Calculated properties

ordered Mg0.25Hg0.75S in P3m1; r2SCAN+D4; stiffness matrix element C33 94.07 GPa; stiffness matrix element C44 12.99 GPa; highest zone-center phonon frequency of the computed cell 352.6 cm⁻¹; Poisson's ratio (Hill) 0.383; polycrystalline longitudinal sound velocity 3.583 km s⁻¹; transverse sound velocity vt of the polycrystalline aggregate 1.561 km s⁻¹
ThCr2Si2-type Co2SrP2, (101)-oriented surface, 7.1 Å thin film; DFT (PBE); DOS near EF (about ±0.2 eV) 0.532 states/eV per atom; largest local magnetic moment (spin contribution) 0.000 μB